Computed values

According to r2SCAN+U+rVV10, Fe1 La1 O5 Sn1 [C2/m] has a magnetization M of 0.00 μB/atom.
At the r2SCAN+rVV10 level, Al1 As1 Cd2 S2 [Pmn21] shows a magnetization M of 0.00 μB/atom.
According to r²SCAN, Cr3 S6 Ti2 [R-3] has a magnetization M of 1.02 μB/atom.
According to r2SCAN+U, Cr1 O4 Ti1 [Pna21] has a magnetization M of 0.33 μB/atom.
At the r²SCAN level, Hg2 Na1 O2 [P-1] shows a magnetization M of 0.00 μB/atom.
According to HSE06, Li2FeP4O12 [Pnma] (remark: the magnetic order is undecided) has a magnetization M of 0.00 μB/atom.
According to r2SCAN+rVV10, CuTi2SbO6 [Cmmm] has a magnetization M of 0.06 μB/atom.
At the r2SCAN+rVV10 level, As1 Mn1 Tb1 Te1 [Pmmn] (remark: 4f moments left out) shows a magnetization M of 0.00 μB/atom.
According to r2SCAN+rVV10, CrHfO5 [Pnma] has a magnetization M of 0.00 μB/atom.
At the r2SCAN+rVV10 level, Bi2 Ir1 O5 [Pm] shows a magnetization M of 0.00 μB/atom.
At the r²SCAN level, Fe2 Mn1 N3 [Imm2] shows a magnetization M of 0.00 μB/atom.
At the r²SCAN level, Ir1 O5 Sr3 [C2/c] (remark: the magnetic order is undecided) shows a magnetization M of 0.04 μB/atom.
At the r²SCAN level, Hf1 O4 Pd1 [P2/m] shows a magnetization M of 0.00 μB/atom.
According to r²SCAN, C2 Cd1 Ga1 Sc6 [Fm-3m] has a magnetization M of 0.00 μB/atom.
At the r2SCAN+U level, Fe1 O1 [I-4m2] shows a magnetization M of 0.00 μB/atom.
According to r²SCAN, Mn3 Pd4 Te4 [P-43m] has a magnetization M of 1.23 μB/atom.